DFT results

Task: estimate the r2SCAN+D3(BJ) result for tetrabromogermane (space group I-42m) (at 4.5 GPa) (remark: doubtful).
Answer: hole conductivity effective mass (directional harmonic mean) 0.733 m_0

Q: What does optB88-vdW give for 6H-carborundum?
A: The hole conductivity effective mass (directional harmonic mean) is 0.647 m_0.
As measured, SiC (P63mc) has a hole mass of 1 m_e (6H, single overall value).

Q: What does r²SCAN give for karrooite (magnesium dititanate) (+1.6% biaxial strain in the (010) plane, other dimensions held) (remark: doubtful)?
A: The hole conductivity effective mass (directional harmonic mean) is 1.133 m_0.

Task: estimate the PBEsol+D3(BJ) result for chalcopyrite silver thioaluminate (+3% shear strain between [110] and [001]) (remark: doubtful).
Answer: hole conductivity effective mass (directional harmonic mean) 1.212 m_0

Task: estimate the r²SCAN result for lithium gallium nitride (space group Ia-3) (-3% biaxial strain in the (110) plane).
Answer: hole conductivity effective mass (directional harmonic mean) 0.746 m_0, E(ε) − E(0) 14.40 meV per atom and mean in-plane stress σ∥ (positive = tensile) -8.927 GPa

Q: What does r2SCAN+D3(BJ) give for Ag2HgSiS2Se2 (space group Fmm2)?
A: The hole conductivity effective mass (directional harmonic mean) is 0.666 m_0.

Task: estimate the HSE06+D3(BJ) result for C4 Cl3 Co1 Ge1 O4 (space group R3) (at 1.5 GPa) (remark: doubtful).
Answer: hole conductivity effective mass (directional harmonic mean) 6.897 m_0

Task: estimate the BLYP result for anatase titanium(IV) oxide (+1.12% shear strain between [001] and [100]).
Answer: hole conductivity effective mass (directional harmonic mean) 1.521 m_0, E(ε) − E(0) 0.341 meV per atom and shear stress σs 0.536 GPa
When unstrained TiO2 (anatase, I41/amd) is measured, the hole mass is 0.8 m_e.

Task: estimate the r²SCAN result for ScInAlN3 (space group P3m1) (-2.4% uniaxial strain along [0001]).
Answer: hole conductivity effective mass (directional harmonic mean) 0.577 m_0, E(ε) − E(0) 3.477 meV per atom and uniaxial stress (+ tensile, − compressive) -3.060 GPa

Task: estimate the WC result for MgCu2HfTe4 (space group I-42m) (remark: doubtful).
Answer: hole conductivity effective mass (directional harmonic mean) 0.926 m_0

Task: estimate the rev-vdW-DF2 result for orpiment (arsenious sulfide).
Answer: hole conductivity effective mass (directional harmonic mean) 0.843 m_0

Task: estimate the r2SCAN+rVV10 result for F8 Nb2 O2 Pb1 (space group P-1).
Answer: hole conductivity effective mass (directional harmonic mean) 1.740 m_0

Task: estimate the LDA result for C8H20Cu2I2N4S4 (space group P-1) (remark: doubtful).
Answer: hole conductivity effective mass (directional harmonic mean) 5.643 m_0

Task: estimate the PBEsol result for Cd3 Mg3 S1 Se5 (space group P3m1).
Answer: hole conductivity effective mass (directional harmonic mean) 0.355 m_0

Q: What does r²SCAN give for KAgHgS2 (space group C2/m) (-3% biaxial strain in the (010) plane) (remark: doubtful)?
A: The hole conductivity effective mass (directional harmonic mean) is 0.306 m_0.

Task: estimate the PBEsol result for pyrite-type SnO2 (space group Pa-3) (+1.12% shear strain between [110] and [001]) (remark: doubtful).
Answer: hole conductivity effective mass (directional harmonic mean) 2.274 m_0